Q: What does r²SCAN+D3(BJ)-ATM give for hexagonal InZrSc (10$\bar{1}$0) (P6$_{3}$/mmc, No. 194) (8.6 Å thin film)?
A: The electron work function is 3.63 eV.